First-principles data

Sb₂Te₃ in P-3m1; r2SCAN+rVV10; crystallographic density D_x: 6.23 g/cm^3; formation energy with respect to competing phases: -32 meV per atom; E_coh per atom: 2.75 eV/atom [experiment: Sb2Te3 (R-3m): density = 6.57 g/cm³, cohesive energy = 2.53 eV per atom (heats of formation)]
PbCl2-type CaF₂; r2SCAN+rVV10; crystallographic density D_x: 3.58 g/cm^3; formation energy with respect to competing phases: 24 meV per atom; E_coh per atom: 5.59 eV/atom [experiment: CaF2 (Fm-3m): density = 3.18 g/cm³ (natural), cohesive energy = 370 kcal/mol, or 5.35 eV per atom (total bonding energy per mole of formula units)]